Compound	Symmetry	System	Functional	Remark	Result
silicon carbide	P6_3mc, no. 186	cleavage fracture along a (0001) sheet of H_i defects, 4H polytype, 6.1 H per nm² or 1 per 2 primitive cells of the plane, neutral cell, cut between atomic planes 1.89 Å apart, with Si outermost on one side and C on the other	r²SCAN	-	traction at a rigid opening displacement of 0.25 Å 22.1 GPa; traction at a rigid opening displacement of 0.45 Å 26.4 GPa; traction at a rigid opening displacement of 0.5 Å 26.5 GPa; traction at a rigid opening displacement of 0.65 Å 25.6 GPa; traction at a rigid opening displacement of 0.9 Å 21.8 GPa; traction at a rigid opening displacement of 1.4 Å 10.4 GPa
iridium	Fm-3m, no. 225	cleavage fracture along a (100) sheet of H_i defects, 27.08 H per nm² or 2 per primitive cell of the plane, neutral cell, cut between atomic planes 1.92 Å apart	r²SCAN	the guests by themselves already part the crystal	traction at a rigid opening displacement of 0.25 Å 0.57 GPa; traction at a rigid opening displacement of 0.45 Å 0.79 GPa; traction at a rigid opening displacement of 0.56 Å 0.81 GPa; traction at a rigid opening displacement of 0.65 Å 0.80 GPa; traction at a rigid opening displacement of 0.9 Å 0.70 GPa; traction at a rigid opening displacement of 1.4 Å 0.43 GPa
zirconium trialuminide	I4/mmm, no. 139	(001) cleavage, D023 structure, cut between atomic planes 2.14 Å apart, with 1 Al per cell outermost on one side and 2 Al per cell on the other	r²SCAN	r2SCAN probably overstates the clean faces' magnetism	traction at a rigid opening displacement of 0.15 Å 9.67 GPa; traction at a rigid opening displacement of 0.3 Å 16.0 GPa; traction at a rigid opening displacement of 0.45 Å 19.5 GPa; traction at a rigid opening displacement of 0.6 Å 21.1 GPa; traction at a rigid opening displacement of 0.67 Å 21.2 GPa; traction at a rigid opening displacement of 0.8 Å 20.8 GPa